Computed values

Formula, Symmetry, System, Functional, Theoretical energy band gap [eV]
rhombohedral RbBiSTe, "R3m, #160", -, HSE06, 1.9
Cu2MgSiO4, C2/m, -, PBEsol, 1.4
trigonal In3Al3NP5, "P3m1, #156", under 3 GPa, HSE06, 0.4
tetragonal PbSe2 (lead diselenide), "I4/mcm, #140", -0.75% [100] uniaxial strain, sX-LDA, 0.0
rhombohedral Ti2Ge5C7, "R3m, #160", +1.2% biaxial strain parallel to (0001), optPBE-vdW, 1.0
trigonal Y3PdHg2, "P-3m1, #164", -, OFR2, 0.0
trigonal Lu3Zr2N4, "P-3m1, #164", cell parameters taken from Y3Zr2N4, HSE06, 0.0
hexagonal MoRu2Ni, "P-6m2, #187", under 1.5 GPa, HSE06, 0.0